Simulation summary

r2SCAN shifted to the HSE06 gap gives BaPbCu₂F₈ in I422 a zero-frequency electronic refractive index of 1.58, a high-frequency dielectric constant of 2.50, a refractive index at a wavelength of 589 nm of 1.60, a birefringence Δn at long wavelengths of 0.022, a double refraction for 589 nm light of 0.025 and an Abbe number Vd of 53.